DFT results

formula  space group  method  total magnetic moment per atom [μB per atom]
LaOs4Sb12  Im-3  PBEsol  0.00